r²SCAN+rVV10 predicts that the MAX-phase Ti2AlN(0001)/trigonal CaCd2P2(0001) interface (remark: this method failed a lab check: work of separation) has a work of interfacial separation of 2.59 J m⁻².
r²SCAN+rVV10 predicts that the orthorhombic Zn2SnO4(010) [spinel (110)]/cubic CsPbF3(110) interface has a work of interfacial separation of 1.21 J m⁻², a minimum distance across the interface d_min of 1.98 Å and an interfacial dipole of 0.401 eV.
r²SCAN+rVV10 predicts that the δ-Ni2Si(001)/cubic ScAl3(110) interface has a work of interfacial separation of 3.35 J m⁻², a minimum distance across the interface d_min of 2.35 Å and a ΔΦ (Ni2Si relative to ScAl3) of 1.30 eV.
r²SCAN+rVV10 predicts that the cubic ScPd3(111)/L12 VIr3(111) interface has a work of interfacial separation of 4.79 J m⁻², a minimum distance across the interface d_min of 2.74 Å and a ΔΦ (ScPd3 relative to VIr3) of -0.874 eV.
r²SCAN+rVV10 predicts that the cubic Mo3Ge(110)/cubic Sr3SnO(110) interface, coincidence cell 2 has a work of interfacial separation of 2.10 J m⁻², a minimum distance across the interface d_min of 2.06 Å and a ΔΦ (Mo3Ge relative to Sr3SnO) of 2.06 eV.
r²SCAN+rVV10 gives the fcc Pd(111)/tetragonal W5Si3(101) interface a work of interfacial separation of 4.72 J m⁻², a minimum distance across the interface d_min of 2.38 Å and a ΔΦ (Pd relative to W5Si3) of 0.572 eV.
r²SCAN+rVV10 predicts that Fm-3m NaCl(100) on Cmc21 Cs2Se3(010) has a work of interfacial separation of 0.244 J m⁻², a minimum distance across the interface d_min of 3.15 Å and an interfacial dipole of 0.954 eV.
r²SCAN+rVV10 gives the tetragonal MgSiAs2(100)/orthorhombic ZrGeTe4(010) interface, coincidence cell 2 a work of interfacial separation of 0.442 J m⁻², a minimum distance across the interface d_min of 2.58 Å and an interfacial dipole of 0.119 eV.